HSE06 gives the (10-10) facet of VMoSi (P-62m, #189) (17.2 Å film) a D(E) averaged from about 0.2 eV below to about 0.2 eV above E_F of 0.401 states/eV per atom. GGA-PBEsol gives the (100) facet of TbCuSb2 (P4/nmm, #129) (4.3 Å film) a D(E) averaged from about 0.2 eV below to about 0.2 eV above E_F of 2.066 states/eV per atom, a spin polarization near the Fermi level of -80.86 % and a maximum atom-resolved spin moment of 5.696 Bohr magnetons. vdW-DF-cx predicts that the (110) facet of Ni3AuZn2 (P4/mmm, #123) (5.9 Å film) has a D(E) averaged from about 0.2 eV below to about 0.2 eV above E_F of 0.641 states/eV per atom. HSE12s predicts that the (010) surface of YNiZn3 (P21/m) (4.0 Å film) has a D(E) averaged from about 0.2 eV below to about 0.2 eV above E_F of 0.470 states/eV per atom.